DFT results

We ran r²SCAN on AgK2 (I4/mcm) (no spin) and found that its E_f is 0.09 eV per atom.
When SrPoSe3 (Pnma) is calculated with vdW-DF-cx, the E_f is -0.83 eV per atom.
We ran r²SCAN on Ba2H3I (P-3m1) and found that its E_f is -1.06 eV per atom.
When Ru4ScSi3 (R-3m) is calculated with r²SCAN, the E_f is -0.77 eV per atom.